Computed values

We ran r²SCAN with HSE06 band edges on aluminum substituting for silicon in ZnBa2Si2O7 (#15) (in the growth that favours it most) (remark: further charges may be stable) and found that its E_f(q = +1, E_F = E_VBM) is 1.94 eV, its E_f(q = 0, E_F = E_VBM) is 1.68 eV and its E_f(q = -1, E_F = E_VBM) is 3.28 eV.
We ran DD-RSH-CAM on a beryllium interstitial in BeCdS2 (#33) and found that its (-1/-2) defect level above the top of the valence band is 3.99 eV and its (-1/-2) defect level below the bottom of the conduction band is 0.16 eV.
We ran r²SCAN+U on the (111) surface of Y2MgMnO6 (C2/m) (ending in O over O and O, from the bulk band edges) and found that its electron affinity χ is 3.57 eV.
When interstitial P in MgGeP2 (I-42d) is calculated with r²SCAN with HSE06 band edges, the ZPL for capture of a valence-band hole (initial charge state -1) is 1.13 eV, the Franck–Condon shift for hole capture at charge -1 is 0.25 eV, the avg. phonon energy (h⁺ capture at q = -1) is 30 meV, the S (Huang–Rhys, lower bound) for h⁺ capture at q = -1 is 8.2, the ΔE_b (classical, nonradiative hole capture, q = -1) is 0.77 eV and the PL peak position for radiative hole capture by the -1 charge state is 0.88 eV.
We ran r²SCAN on the (10-11) surface of YAB (YAl3(BO3)4) (R32) (ending in O over O and Al and, on the other side, ending in O over O and B) and found that its γ_avg is 1.01 J m-2, its occupied surface-state energy relative to the VBM is 1.04 eV and its average of the principal surface stresses (mean of both faces, tension positive) is 3.1 N/m.
We ran HSE06 on In on Hf's site next to Sr on Hf's site in monoclinic HfO2 (P21/c) (remark: the host may rearrange around In_Hf–Sr_Hf(0); the host may rearrange around Sr_Hf(0)) and found that its binding energy for neutral defects (energy released on pairing) is 0.80 eV.
When an interstitial cobalt atom in beta-Ga2O3 is calculated with DD-RSH-CAM (remark: further charges may be stable), the (+3/+2) defect level above the top of the valence band is 2.20 eV, the (+3/+2) defect level below the bottom of the conduction band is 3.53 eV, the (+2/+1) defect level above the top of the valence band is 5.18 eV and the (+2/+1) defect level below the bottom of the conduction band is 0.55 eV.
We ran r²SCAN+rVV10 on Ba6RhAu (C2/m) and found that its formation energy per atom is -0.30 eV per atom.
When interstitial Ca in CaCu2O4 (I41/a) is calculated with r²SCAN with HSE06 band edges, the number of unpaired electrons (q = +2) is 0.00, the number of unpaired electrons (q = +1) is 1 and the number of unpaired electrons (q = 0) is 2.
When a sulfur-site vacancy in β-In2S3 (site 16h at 0 0.01 0.75) is calculated with r²SCAN with HSE06 band edges, the number of unpaired electrons (q = +2) is 0.00, the number of unpaired electrons (q = +1) is 1 and the number of unpaired electrons (q = 0) is 0.00.
We ran r²SCAN+rVV10 with HSE06 band edges on aluminum substituting for titanium in TiCuPSe5 (#2) (site 2i at 0.23 0.5 0.5) (remark: further charges may be stable) and found that its (0/-1) defect level above the top of the valence band is 0.26 eV and its (0/-1) defect level below the bottom of the conduction band is 0.67 eV.
When a statistically disordered mixed crystal of (Ta0.25V0.75)2GaC (#194) is calculated with r²SCAN, the alloy mixing energy E_mix is 15.5 meV/atom, the interaction parameter Ω is 0.166 eV per shared site, the mass density is 8.30 g/cm^3 and the (V − V_Vegard)/V_Vegard is 0.7 %.
When the (001) SnZrS3 surface (#62) (S-terminated, with Sn beneath, from the bulk band edges) is calculated with HSE06, the E_vac − E_VBM is 5.88 eV.
When the (001) surface of marcasite-type RuSb2 (Pnnm) (ending in RuSb2 over RuSb2, from the bulk band edges) is calculated with r²SCAN, the E_vac − E_VBM is 4.42 eV.
When sulfur substituting for phosphorus in SrPTe3 (#14) is calculated with r²SCAN+rVV10 with HSE06 band edges, the zero-phonon line for electron capture in charge state 0 is 0.94 eV, the relaxation energy for electron capture in charge state 0 is 0.47 eV, the average phonon energy ⟨ħω⟩ for electron trapping at a defect of charge 0 is 11 meV, the lower bound on the Huang–Rhys factor S for electron capture in charge state 0 is 41.3, the classical nonradiative multiphonon (NMP) barrier for electron capture in charge state 0 is 0.11 eV and the luminescence peak if a centre of charge 0 captures an electron radiatively is 0.47 eV.
When the (11-20) surface of 2H-AgInO2 (P63/mmc) (ending in AgInO2 over AgInO2, from the bulk band edges) is calculated with r²SCAN, the electron affinity χ is 4.45 eV.
We ran r²SCAN on the (131) Al2GaIr2NiZr3 surface (#38) (NiAl-terminated, with Zr beneath) and found that its E_vac − E_F is 4.26 eV.
When the (100) ZnPd3Zr8 surface (#123) (Zr4PdZn-terminated, with Zr4Pd2 beneath and, on the other side, Zr4Pd2-terminated, with Zr4PdZn beneath) is calculated with r²SCAN, the γ_avg is 1.98 J m-2 and the average of the principal surface stresses (mean of both faces, tension positive) is 2.1 N/m.
We ran r²SCAN+rVV10 on a self-trapped hole in β-GaSe (P63/mmc) (remark: no self-trapped carrier was found) and found that its self-trapping energy E_ST is 0.00 eV.
When O vacancy in BaSi2O5 (Pnma) (site 8d at 0.09 0.04 0.76) is calculated with r²SCAN with HSE06 band edges (remark: further charges may be stable), the (+2/0) defect level above the top of the valence band is 3.36 eV and the (+2/0) defect level below the bottom of the conduction band is 3.25 eV.
When sulfur substituting for arsenic in BiIr2Ti2As (#6) (site 1b at 0.12 0.5 0.88) is calculated with HSE06 (remark: further charges may be stable), the (+1/0) defect level above the top of the valence band is 1.16 eV and the (+1/0) defect level below the bottom of the conduction band is 0.08 eV.
When the (10-2) triclinic Mg2B2O5 surface (O-terminated, with O and Mg2B2O beneath, from the bulk band edges) is calculated with r²SCAN, the electron affinity χ is 0.79 eV.
When the (101) AuSrSi3 surface (#107) (Si-terminated, with Au beneath) is calculated with r²SCAN, the E_vac − E_F is 4.85 eV.
When the (11-20) ordered In1.5Al0.5O3 surface (#148) (terminated by a half-occupied layer of O, with O and 2 In beneath and, on the other side, terminated by a half-occupied layer of O, with In and 2 O beneath) is calculated with r²SCAN, the γ_avg is 1.50 J m-2, the occupied surface-state energy relative to the VBM is 1.50 eV, the bulk CBM minus lowest unoccupied surface-state energy is 0.58 eV and the average of the principal surface stresses (mean of both faces, tension positive) is 1.2 N/m.